DFT results

Compound	System	Theory	Remark	Result
H-terminated Ge(110) (one H per surface Ge atom)	etch step (*Ge)(*GeH)2GeH + Br2(g) → (*Ge)(*GeH)GeHBr + *GeHBr (Br2 breaking the Ge-Ge chain bond), 1.36 nm² slab model	rev-vdW-DF2//r2SCAN+rVV10	not checked against measurements	product energy relative to the separated reactants -1.01 eV; reaction energy from separated reactants to product at the most favorable site found -1.37 eV
reaction Al(N(CH3)2)2(Me-amd)* → Al(N(CH3)2)(Me-amd)* + N(CH3)2* on Al-terminated Ni2Al3(10-11)	Me-amd: N,N'-dimethylacetamidinate	RPBE//rev-vdW-DF2	this method puts whole depositions too far uphill	reaction energy with each species adsorbed separately -0.87 eV